DFT results

WAl12 in #204, Pb_{Al} defect, 1 out of 24 by PET-OMAD-S (machine-learned potential) => ΔE_sub 1.3 eV
Mg2Pt3Al in #65, Cd_{Mg} defect (site 3 of 3), 1 out of 12 by BEEF-vdW => ΔE_sub 1.0 eV
B20 PdAl, Zr_{Pd} defect, 1 out of 16 by DFT-LDA (remark: doubtful: it includes the strain energy of another functional's geometry) => ΔE_sub 2.4 eV
Sc2S in P63mc, N substituting for S, 1 in 8 by PET-MAD-S 1.6 (machine-learned potential) => ΔE_sub 0.4 eV
D0c Pt3Al, W_{Pt} defect (site 1 of 2), 1 out of 24 by PET-OMAD-S (machine-learned potential) (remark: doubtful) => ΔE_sub 1.1 eV
Zr5Te4 in #87, N_{Te} defect, 1 out of 12 by vdW-DF-C09 (remark: doubtful: it includes the strain energy of another functional's geometry) => ΔE_sub 0.1 eV
Nb4AsP3 in #6, Ge_{As} defect (site 2 of 2), 1 out of 4 by DFT (PBEsol) => ΔE_sub 1.0 eV
Hf2Se3Te in #6, Bi_{Se} defect (site 2 of 3), 1 out of 12 by rVV10 => ΔE_sub 2.5 eV